- amorphous HfO2 film surface with an areal OH density of 6.7/nm², tetrakis(dimethylamido)hafnium adsorbed on a full inhibitor layer of methanesulfonic acid (bound by MeSO3H + OH* → CH3SO3* + H2O; 4.2 per nm²), less one molecule per cell,, 1.19 nm² periodic slab model: rev-vdW-DF2//r2SCAN+rVV10 (remark: not checked against measurements; one patch of a glass that a learned potential made; the reference layer relaxed to a lower form) adsorption energy of the intact molecule, negative when bound -0.73 eV
- NTa2 (P-31m, no. 162), interstitial aluminum (Al_i) diffusion: r²SCAN Q_B(Al, TS) from Bader charge analysis 0.65 e, local magnetic moment on Al in the transition state 0.0 Bohr magnetons, saddle-point relaxation volume 16.1 Å³, closest Al-Ta contact in the saddle-point configuration 2.23 Å, closest Al-N contact in the saddle-point configuration 2.72 Å
- AsIn, niobium-for-indium substitution: DD-RSH-CAM (remark: this method missed its lab check) lowest stable charge state 0.00 e
- amorphous MoO3 with 4.1 OH per nm² (a model of molybdenum's native oxide), reaction O-H* + Ru(tmm)(CO)3 → O-Ru(CO)3(tmm·H)* (Ru(tmm)(CO)3 = tricarbonyl(trimethylenemethane)ruthenium) at a full inhibitor layer of (dimethylamino)trimethylsilane (bound by SiMe3(NMe2) + H* → SiC3H9* + C2H7N; 2.7 per nm²), 1.46 nm² cell, gas at 10 Pa: transition-state theory on optB88-vdW//r2SCAN+rVV10 (remark: not checked against measurements; a higher saddle may lie on the way; a surface atom is drawn up, over an unknown barrier; an unconfirmed saddle; one patch of a glass that a learned potential made; with estimated vibrations) Arrhenius activation energy E_a with the adsorbed state as initial state, T = 250 °C 1.48 eV, lg(k/s⁻¹) for the reaction starting from the adsorbed state, 250 °C -1.1, common logarithm of the rate coefficient for the reverse process (per second) at 250 °C 3.5, log10 of the one-way (forward) rate per site in s⁻¹ at 250 °C, with no reverse reaction -8.9
- formation of the GeH(CF3)⁺/H⁻ ion pair in electron collisions with free GeH2(CF3) molecules: B2GP-PLYP-D3(BJ)//ωB97X-D3(BJ) (remark: not checked against measurements) thermodynamic threshold (T = 0 K) 11.18 eV
- gas-phase dissociative electron attachment e⁻ + ZnCp2 → ZnCp⁻ + Cp: r2SCAN-D4//ωB97X-D3(BJ) (remark: not checked against measurements) thermodynamic threshold (T = 0 K) 0.66 eV
- P42/nmc tetragonal modification of ZrO2, in-plane lattice fixed to the polar phase's (011) plane at -1% biaxial strain, most stable orientation of this phase: LDA (remark: the same calculation in r2SCAN+rVV10 missed its lab check) tr(ε^S)/3 (static, relative) 42.2, static permittivity normal to the film at fixed strain, with its fourfold axis in the film's plane 62.8, lowest principal static κ at fixed strain 19.8, middle principal static relative permittivity at fixed strain 44.1, ε_max^S (static, largest principal value) 62.8
- F migration toward the Al/Sc-terminated (111) face of Al3Sc from just beneath it, 1.1 F atoms/nm², from the lowest-energy site at a depth of 2.15–4.3 Å to the lowest-energy site within 2.15 Å below the surface: rev-vdW-DF2 + harmonic transition-state theory (remark: not checked against measurements) common logarithm of the first-order rate constant (s⁻¹) at 200 °C 11.2, common logarithm of the first-order rate constant (s⁻¹) at 300 °C 11.5, common logarithm of the first-order rate constant (s⁻¹) at 400 °C 11.6
- the gas-phase reaction Zr(NMe2)4 → ZrH(NMe2)3 + MeN=CH2: CCSD(T)//PBE0-D3(BJ) (remark: not checked against measurements) reaction enthalpy at 298 K 184.8 kJ mol⁻¹
- aqueous-phase reaction of OH⁻ with Si(OH)3-SiH3 (Si cluster model) that breaks the Si-Si bond, with 2 extra explicit water molecules and 1 M etchant, via an associative route: ωB97M-V/C-PCM//B3LYP-D4 (remark: this method missed its lab check) relative Gibbs energy of the post-reaction complex (25 °C, separated reactants as zero) -128.1 kJ mol⁻¹
- 3C-SiC (F-43m), Ti on C's site: HSE (remark: a lower state may be missing; this method missed its lab check on levels) zero-phonon line (ZPL) for hole capture at q = +1 1.69 eV, relaxation energy E_rel (hole capture, initial charge +1) 0.23 eV, ⟨ħω⟩ (h⁺ capture, initial q = +1) 84 meV, lower-bound estimate of the Huang–Rhys parameter S for hole trapping in charge state +1 2.7, classical barrier height E_b for nonradiative h⁺ capture at q = +1 2.37 eV, photoluminescence peak energy for radiative recombination of a valence-band hole with the defect in charge state +1 1.46 eV
- layered hexagonal (held flat) GaN with Mg on 4.17% of the cation sites and O on 4.17% of the anion sites, stress-free, one quasi-random Ga46Mg2N46O2 cell: r2SCAN+rVV10 (remark: not checked against measurements) energy relative to the wurtzite phase 445.4 meV per formula unit
- clean (111) facet of Cu, reaction MoF6 → MoF5* + F*, 0.88 nm² periodic slab model: r2SCAN+rVV10 d_TS(Mo–F) of the bond cleaved in the reaction 2.70 Å, lower bound on ν_imag of the transition state 82 cm-1, ZPE(TS) − ZPE(separated reactants) -0.05 eV
- an extra C atom in amorphous Ta36Si14N50, in one cell, at the most stable site, with nearby atoms Si 1.94, Si 1.95, Ta 2.12, Ta 2.15, Ta 2.47 Å away: r²SCAN (remark: a learned potential made the glass) C Bader charge -2.18 e, approximate partial volume of C -5.7 Å³, max. displacement u_max of the host atoms (reached by Si) 0.88 Å
- low-density a-InGaZnO4 model with ρ = 4.75 g·cm⁻³, H atom (neighbours Ga at 1.57 Å (which has 3 O), In at 2.28 Å (4 O); nearest O at 2.45 and 2.66 Å) at interstitial H (charge -1; as H on metal; nearest metals Ga at 1.6 Å, In at 2.3 Å, Zn at 2.7 Å, Ga at 3.0 Å and Ga at 3.0 Å): LAK on r2SCAN geometries (remark: such values missed their lab check, which had only other elements; a learned potential made the glass; usually not the lowest form at this charge; includes a lasting rearrangement of the glass) ²H NMR quadrupolar coupling parameter C_Q 0.072 MHz, quadrupolar asymmetry parameter η_Q 0.16
- N-doped amorphous In-Zn-O (one N_O, In:Zn = 1:2), O site with Zn–O = 1.88 Å and In–O = 2.03, 2.05 Å before defect formation: HISS (remark: a learned potential made the glass; not checked against measurements, and a related check on crystals missed; a single hole may be bound too weakly; one site in one model) (+/0) defect level below the bottom of the conduction band 1.26 eV, (0/-) defect level below the bottom of the conduction band 0.86 eV, (+/0) defect level above the top of the valence band 1.65 eV, (0/-) defect level above the top of the valence band 2.05 eV
- zinc blende GeSi (F-43m, no. 216), erbium-for-silicon substitution: DD-RSH-CAM (remark: not converged with the cell's size; a charge may not be stable; this method missed its lab check; 4f levels left out) (+/0) defect level above the top of the valence band 0.21 eV, (+/0) defect level below the bottom of the conduction band 0.80 eV, (0/-) defect level above the top of the valence band 0.34 eV, (0/-) defect level below the bottom of the conduction band 0.66 eV
- cluster of 6 Sb atoms on Ru(0001), lowest total energy among the structures sampled, no cluster-surface reaction: RPBE (remark: the same calculation in r2SCAN+rVV10 missed its lab check; a larger cell may hold a lower, longer shape) energy per atom to break the cluster up completely into isolated adatoms on the surface -0.06 eV, E_detach (one atom to an isolated adatom) -0.26 eV, per-atom atomization energy of the supported cluster, to free atoms and the bare surface 3.87 eV, energy required to break up into separate 4- and 2-atom clusters on the surface -0.41 eV, energy required to break up into separate 3- and 3-atom clusters on the surface -0.55 eV
- aqueous cleavage of the Si-C bond of Si(OH)3-C2H5 (a cluster model of a low-k film, as made or after a plasma) by F⁻, with 3 extra explicit water molecules and 1 M etchant, via an associative route: ωB97M-V/C-PCM//B3LYP-D4 (remark: this method missed its lab check) largest free energy barrier at 25 °C measured from the reactants or any preceding minimum 166.8 kJ mol⁻¹, log₁₀(k_TST/s⁻¹) per bond (25 °C, [etchant] = 1 M) -16.4
- single Ag adatom on 1 ML pseudomorphic Ag/Pt(111): RPBE (remark: the same calculation in r2SCAN+rVV10 missed its lab check on metal adatoms; the added element's arrangement is assumed) adatom adsorption energy, E_ads = E(slab+atom) − E(slab) − E(atom) -1.672 eV
- the gas-phase reaction NbCl5(OMe2) → NbCl5 + Me2O: a collision-limit estimate on CCSD(T)//PBE0-D3(BJ) (remark: not checked against measurements) log10 of an upper bound on the high-pressure rate constant in s⁻¹ at 200 °C 9.2, log10 of an upper bound on the high-pressure rate constant in s⁻¹ at 300 °C 10.7, log10 of an upper bound on the high-pressure rate constant in s⁻¹ at 400 °C 11.7
- 180° domain wall of (010) orientation in Hf0.5Zr0.5O2 in its polar orthorhombic Pca2_1 structure, with the tetragonal pattern reversed and the polar layers in register, which is locally Pbca, cations ordered in planes that alternate along c, at +2% biaxial strain across the polar axis: r2SCAN+rVV10 (remark: not checked against measurements) DW energy 17.3 mJ/m², barrier per unit wall area for the whole wall to advance one step, oxygen through the cation plane 232.6 mJ/m², field that removes the barrier for the whole wall to move at 0 K (with oxygen crossing the cation plane) 13 MV/cm, ΔP across the wall, with O crossing the cation plane 140.5 μC/cm², dilation across the domain wall -4 pm
- the Mo vacancy on bcc Mo(111), in a larger cell of 135 sites, ideal cut: GGA-PBEsol (remark: the same calculation in r2SCAN missed its lab check on pure metals' adatoms; this ideal face wouldn't be stable in equilibrium) migration energy 1.63 eV
- MoP (P-6m2), free-standing 1.75 nm thick (0001) film, 11 atomic layers, both faces Mo-terminated: RPBE on rescaled r2SCAN geometries N(E_F) 0.548 states/(eV atom)
- formation of the CHF2CF⁺/H⁻ ion pair in electron collisions with free CHF2CHF molecules, parent molecule: 1,2,2-trifluoroethyl radical: PBE0-D3(BJ)//ωB97X-D3(BJ) (remark: not checked against measurements) thermodynamic threshold (T = 0 K) 13.46 eV
- low-cristobalite SiO2(101) with 4.9 single silanol groups per square nanometre, reaction O-Hf(NEtMe)3* + OH → O-Hf(NEtMe)2(OH)* + NEtMe (ligand's substitution by a radical; following O-H* + Hf(NEtMe)4 → O-Hf(NEtMe)3* + HNEtMe; the grafted Hf is bonded to one O and one OH of the surface), 1.63 nm² simulation cell: ωB97M-V//r2SCAN+rVV10 (remark: not checked against measurements) energy of reaction between isolated reactants and isolated products -1.61 eV
- otherwise H-covered Si(110), band of the Si-H stretch of SiH bonded to Ge and two Si (one mode per cell) at the reacting site before the step GeH3* → GeH* + H2(g) (at two bonded surface atoms (Ge-GeH3 and Ge-H)), 1.3 nm² cell: r2SCAN+rVV10 ⟨d⟩ of the stretching bonds 1.494 Å, bond-projected interatomic force constant in Cartesian coordinates 15.9 eV/Å²
- two-dimensional NbOBr2 monolayer with the NbOI2-type lattice, biaxial strain: +4%, starting geometry for relaxation: polar: GGA-PBEsol (remark: the same calculation in r2SCAN+rVV10 missed its lab check) polar displacement of the metals along the metal-oxygen chain axis 0.226 Å
- MgZr2 (R-3m, no. 166), r2SCAN-relaxed structure: LAK + Boltzmann transport with a constant mean free path (remark: not checked against measurements) three-axis average of the transverse orbital MR at a field-mean free path product of 100 T nm 0.60 %, three-axis average of the transverse orbital MR at a field-mean free path product of 1000 T nm 34 %, orbital contribution to the longitudinal magnetoresistance at Bλ = 100 T nm, averaged over x, y and z 0.50 %, orbital contribution to the longitudinal magnetoresistance at Bλ = 1000 T nm, averaged over x, y and z 23 %
- CoSi2 (Fm-3m, no. 225), cleavage along the (111) plane, CaF2-type, interlayer spacing 1.53 Å at the cut, Si termination on both faces: r²SCAN (remark: not checked against measurements) relaxed work of separation W_sep in the 1×1 surface cell (both surfaces combined) 3.35 J m⁻², unrelaxed work of separation (both surfaces combined) 3.46 J m⁻², critical cleavage stress σ_c for rigid separation 31.5 GPa, displacement jump at peak traction 0.45 Å, unrelaxed cleavage energy per broken bond 0.53 eV
- O on As's site with added H near the interface of Al2O3 on As-terminated In0.5Ga0.5As(001), top interface Al2O3/In0.5Ga0.5As(001) with As termination, no. 1, 4.4 Å on the In0.5Ga0.5As side: HSE (remark: one site in one model; a metastable level; its depth differs with its charge; this method missed its lab check) thermodynamic charge transition level ε(+2/+1) referenced to the In0.5Ga0.5As valence band maximum 0.29 eV
- β-N4Si3, interstitial oxygen atom, defect conc. 1E20/cm³, charge 0: PBEsol (partly with r2SCAN force constants) + T-matrix and Boltzmann transport (remark: the same calculation in r2SCAN missed its lab check; this method makes the pure crystal's conductivity far too high) average inverse relaxation time for phonon-defect scattering at 2 THz (force-constant change ΔK only) 0.18 ns⁻¹, average inverse relaxation time for phonon-defect scattering at 3 THz (force-constant change ΔK only) 2.6 ns⁻¹, average inverse relaxation time for phonon-defect scattering at 4 THz (force-constant change ΔK only) 2.3 ns⁻¹, average inverse relaxation time for phonon-defect scattering at 6 THz (force-constant change ΔK only) 20 ns⁻¹, average inverse relaxation time for phonon-defect scattering at 8 THz (force-constant change ΔK only) 54 ns⁻¹, average inverse relaxation time for phonon-defect scattering at 12 THz (force-constant change ΔK only) 50 ns⁻¹